Calculated properties

With HSE06 + one-dimensional multiphonon theory, we obtain for substitutional O on the C site in 4H-CSi (C k-site, spin moment 1 μB at q = +1, 0 μB at q = 0, not the ground-state structure at q = +1 but a metastable one) (remark: such values missed their lab check badly, and real capture can be far faster) a direct non-radiative multiphonon capture cross-section for holes at room temperature, defect initially in charge state 0 of 7.2e-17 cm², a direct non-radiative multiphonon capture cross-section for holes at 150 K, defect initially in charge state 0 of 3.9e-17 cm², a direct non-radiative multiphonon capture cross-section for holes at 450 K, defect initially in charge state 0 of 1.3e-16 cm², a direct multiphonon rate coefficient for hole capture at room temperature into the defect with initial charge q = 0 of 6.6e-10 cm³/s and an activation energy of the hole capture cross section near 300 K for charge state 0 of 0.04 eV.
With PBEsol ΔSCF on HSE06 geometries, we obtain for an O atom (bonded to 1 Zn at 1.89 Å, 1 Mg at 1.98 Å and 1 In at 2.05 Å; bonded to the added Mg; 2.1 Å into the amorphous InGaZnO4 from the interface) at Mg on Ga's site with added H (charge 0; 4.3 Å into the amorphous InGaZnO4 from the interface) in a stack of amorphous SiO2 on amorphous InGaZnO4 (model 2) (remark: atoms' shifts narrowly missed their lab check; one small model of the interface) a core-level shift (CLS) of O 1s from its mean binding energy inside the pristine (defect-free) amorphous InGaZnO4 of -0.73 eV, an O 1s binding energy shift due to initial-state effects, relative to the line averaged over the interior of the amorphous InGaZnO4 before the defect is introduced of -0.92 eV and a screening contribution to the O 1s binding-energy shift with respect to the average inside the a-InGaZnO4 without the defect of 0.19 eV.
Calculations on a Ga atom (with a share of the trapped electrons; neighbours O at 1.84, 1.94 and 2.07 Å; nearest metal Ga at 2.45 Å; 1.44 Å from the defect) at an O vacancy (charge 0; the missing O was bonded to 1 In and 2 Ga; nearest metals Ga at 1.4 Å, Ga at 1.6 Å, In at 2.6 Å, In at 3.8 Å and In at 3.9 Å) in a-InGaO (In:Ga = 1:1) with r2SCAN (remark: not checked against measurements; a learned potential made the glass; with the core hole its sign may differ) yield a Ga 1s binding energy shift without final-state effects, relative to the Ga average in the defect-free film of 0.30 eV and an initial-state gallium 1s core-electron binding energy minus that of the same atom without the defect of 0.20 eV.
With r²SCAN+rVV10, we obtain for a surface Mo atom (bonded to 10 Mo, and to Cl of the adsorbate; level with the adsorbate-free surface's top heavy atom; one of 2 alike) beside intact adsorbed AlCl3 on bare Mo(110) (coverage 0.89 per nm²) (remark: at best metastable, as a reacted form is lower) a min. Mo-Mo bond distance of 2.67 Å, a largest bond length d(Mo–Mo) of 3.21 Å and a surface–adsorbate Mo–Cl bond length of 2.58 Å.
Calculations on NH3 on Ge(100)(2×1) with a single SH and a single H on each dimer, the SH groups aligned on one side of the row (adsorbed without dissociation, 0.78/nm²) with r²SCAN+rVV10 yield an energy cost of deforming the surface to its adsorbed geometry of 0.08 eV, an E_def(adsorbate) of 0.00 eV, an interaction energy between the distorted adsorbate and distorted surface of -0.51 eV, a non-local van der Waals contribution to the adsorption energy of -0.10 eV, a ΔE_ZPE on adsorption of 0.07 eV and a largest harmonic wavenumber of the adsorbed species of 3585 1/cm.
Calculations on the reaction Hf(N2H4)* + N2H4(g) → Hf(N2H4)2* at a top Hf atom (originally bonded to 4 O and 3 Cl) on HfO2(-111) (monoclinic, chlorinated surface, 9.2 Cl/nm²) (1.31 nm² slab cell) with ωB97M-V//r²SCAN+rVV10 (remark: not checked against measurements; includes the strain of a crowded layer; may include a rearrangement of the surface) yield a reaction energy of the ligand's uptake of -1.18 eV.
With RPBE//r²SCAN+rVV10, we obtain for the reaction HfCp2Cl2 → Hf(C5H5)2Cl* + Cl* (HfCp2Cl2 = dichlorobis(cyclopentadienyl)hafnium) on bare platinum(111) (in-plane cell area 1.07 nm²) (remark: not checked against measurements; its electronic state is in doubt) a ΔE, separated reactants → adsorbed products, annealed surface of 1.31 eV.
Calculations on rutile TiO2 with 2 Ti replaced by Ga and 2 interstitial hydrogen in a supercell of 8 formula units (lowest-energy ordering found, stress-free lattice, symmetry P1, ideal rutile axes chosen so that a ≤ b, single domain, mechanically clamped response at 0 K) with PBEsol (remark: the same calculation in r2SCAN+rVV10 missed its lab check; undoped rutile TiO2 comes out much too soft) yield a minimum eigenvalue of the total (electronic + ionic) dielectric tensor of 47.8, a principal static dielectric constant ε_2 (ε_1 ≤ ε_2 ≤ ε_3) of 56.4 and a largest principal component of the total (electronic + ionic) static dielectric tensor of 101.
Calculations on the reaction Ir(cod)(Cp)* + O* → Ir(cyclo[CCHCHCHCH])(cod)* + OH* on Ir(111) (cod: 1,5-cyclooctadiene) with rev-vdW-DF2 (remark: this method puts whole depositions too far uphill) yield a ΔE_r (each adsorbed species calculated separately) of -2.56 eV.
Calculations on gaseous HfF(NMe2)3 (name: tris(dimethylamido)fluorohafnium) with ωB97X-D3(BJ) yield a ZPE correction of 6.730 eV.
With HSE06 (relaxed in HSE06), we obtain for Cl on O's site in amorphous In-Ga-Zn oxide (In:Ga:Zn = 1:3:2) (at an O site originally bonded to Ga at 1.84 Å, Ga at 1.85 Å, Zn at 1.99 Å, Fermi level at the conduction band minimum, against ½Cl2 and ½O2) (remark: a learned potential made the glass; not checked against measurements; one site in one model; includes a lasting rearrangement of the glass) a defect formation energy E^f[X^q] for q = -1 of 2.70 eV.
Calculations on initially bare Cu(100), after adsorbing 7.9 N per nm² (1.01 nm² cell) with r²SCAN+rVV10 yield a mean QTAIM (Bader) atomic charge of added N bonded to 4 Cu of -1.21 e and a d_N-Cu (avg.), added N bound to 4 Cu of 1.802 Å.
Calculations on the reaction O-H* + Hf(OtBu)4 → O-Hf(OtBu)3* + tBuOH (Hf(OtBu)4 = tetrakis(tert-butoxo)hafnium) at a full inhibitor layer of bis(dimethylamino)dimethylsilane (bound by SiMe2(NMe2)2 + H* → SiC4H12N* + C2H7N; 2.1 per nm²), less one molecule per cell, on a-SiO2 with an OH site density of 4.1 sites/nm² (A = 1.45 nm², P = 10 Pa) with transition-state theory on ωB97M-V//r²SCAN+rVV10 (remark: not checked against measurements; one patch of a glass that a learned potential made; the reference layer relaxed to a lower form; the slab has a lower form; with estimated vibrations) yield a log10(k_rev/s⁻¹) at 250 °C of 8.1, an Arrhenius activation energy for desorption of the gaseous product at 250 °C of 0.36 eV, a log10(k_des/s⁻¹) of the gaseous product at 250 °C of 11.0 and a log10 of the reactive uptake coefficient at 250 °C of -2.6.
Calculations on an added F atom (bonded to 2 Hf at 2.06 to 2.08 Å with an angle of 143°; 2.5 Å into the amorphous HfO2 from the electrode's outer plane) at interstitial F (2.5 Å into the amorphous HfO2 from the electrode's outer plane) in a stack of sandwich of non-crystalline HfO2 between TiN(001) slabs (oxygen content raised by 5.2 atoms per nm²) with PBEsol ΔSCF on r²SCAN geometries (remark: atoms' shifts narrowly missed their lab check; one small model of the interface; the stack has a lower, rebuilt form; includes a wider rearrangement of the stack; atoms move off their sites; the oxide's binding energies are probably too high) yield a F 1s BE (vs. E_F, calibrated to one measured line) of 685.16 eV.
Calculations on N on O's site in amorphous Ga2O3 (at an O site originally bonded to Ga at 1.83 Å, Ga at 1.90 Å, Ga at 1.93 Å, Fermi level at the conduction band minimum, against ½N2 and ½O2) with r2SCAN (remark: a learned potential made the glass; not checked against measurements, and a related check on crystals missed; one site in one model) yield a defect formation energy E^f[X^q] for q = +1 of 6.13 eV and a defect formation energy E^f[X^q] for q = -1 of 3.46 eV.
With r2SCAN, we obtain for a Ga atom (bonded to 4 O; 3.93 Å from the defect) at an O vacancy holding one H (charge +1; as H on metal; the missing O was bonded to 2 In and 1 Ga; nearest metals Ga at 1.6 Å, In at 2.2 Å, In at 2.6 Å, In at 3.2 Å and In at 3.6 Å) in amorphous In-Ga-Zn-O (In:Ga:Zn = 3:1:1) (remark: not checked against measurements; a learned potential made the glass; without the cell's charged background, about 0.2 eV higher per unit of positive charge; with the core hole its sign may differ) a Ga 1s binding energy shift without final-state effects, relative to the Ga average in the defect-free film of -0.01 eV and an initial-state gallium 1s core-electron binding energy minus that of the same atom without the defect of 0.09 eV.
Calculations on a pair made of the vacancy and substitutional Ge in diamond cubic Si (Fd-3m, no. 227) (charge -1, spin 3/2, about C3v symmetry, nucleus: Si with 4 Si at 2.36 to 2.37 Å, 2.37 Å from the atom with the most spin, mean of 3 alike) with HSE06 (remark: the ground state is unsure; rough, as it's sensitive to the k-mesh; the isotropic part lacks core polarization) yield a ²⁹Si principal hyperfine coupling constant (smallest in magnitude) of -3.37 MHz, an intermediate-magnitude principal value of the ²⁹Si hyperfine tensor of -3.93 MHz and a ²⁹Si HF tensor principal value A_ii (largest in magnitude) of -7.92 MHz.
Calculations on tetragonal ZrO2:Si (P42/nmc, Si at 6.25% of cations) (polar-phase (111) in-plane lattice, ε_∥ = +1%, this phase in its lowest-energy epitaxial orientation, single quasirandom Zr30Si2O64 supercell) with PBEsol (remark: the same calculation in r2SCAN+rVV10 missed its lab check; the polar phase is strongly distorted; the tetragonal cell is distorted, and is tetragonal only on average) yield an energy above the polar Pca2_1 film of -28.7 meV per formula unit.
Calculations on loss of NH3⁺ from gaseous NbCl5(NH3)⁺ to leave neutral NbCl5 with ωB97M-V//ωB97X-D3(BJ) (remark: not checked against measurements) yield a fragmentation energy at 0 K of 1.51 eV.
With PBEsol ΔSCF on r²SCAN+rVV10 geometries, we obtain for an N atom (bonded to 2 C and Si) of intact adsorbed SiMe2(NMe2)2 on pristine (001) facet of C54-type TiSi2 (θ = 0.64 nm⁻²) (remark: not checked against measurements; the thin slab distorts; the surface is metastable, as it has a lower form; the hole is probably overscreened in this small cell) a N 1s core-electron binding energy shift (ΔCEBE) from N attached to 2 C and one Si in an isolated SiMe2(NMe2)2 molecule after adding the work function of the surface without adsorbate of -0.37 eV.
With HSE06, we obtain for polar o-ZrO2 with 9.38% of the cations replaced by Pb and 4.69% of the O sites left vacant as compensation (relaxed lattice parameters and positions (zero stress), one Zr29Pb3O61 SQS, no configurational averaging) (remark: not checked against measurements) a calculated band gap (counting any defect levels) of 4.02 eV.
Calculations on an S atom (bonded to 3 Ru of the surface) of adsorbed atomic S on (0001) surface of ruthenium with every fcc hollow occupied by one hydrogen atom (θ = 0.99 nm⁻²) with r²SCAN+rVV10 yield a S–Ru(surf) bond length of 2.30 Å and a perpendicular height above the outermost heavy atom of the adsorbate-free substrate of 1.8 Å.
Calculations on a Zn atom (bonded to 4 O; 2.01 Å from the defect) at an O vacancy (charge +2; the missing O was bonded to 2 Ga and 1 Zn; nearest metals Ga at 1.8 Å, Zn at 2.0 Å, Ga at 2.1 Å, Ga at 3.3 Å and Ga at 3.7 Å) in amorphous InGaZnO4 of low density (5.53 g/cm³) with LAK on r²SCAN geometries (remark: such values missed their lab check; a learned potential made the glass; the sign means little, as η is near 1) yield a ⁶⁷Zn NMR quadrupolar coupling parameter C_Q of 20.5 MHz.
With PBEsol on r²SCAN geometries, we obtain for an excess Al atom in non-crystalline W64B20N16 (relaxed from the largest voids, site-averaged) (remark: the same calculation in r2SCAN missed its lab check; a learned potential made the glass; other atoms move most in some hops; single hops understate the barrier to diffusion) a lowest hopping barrier (single jump) of 1.34 eV and an E_sol at the TS of the minimum-barrier hop (vs. bulk Al) of 1.69 eV.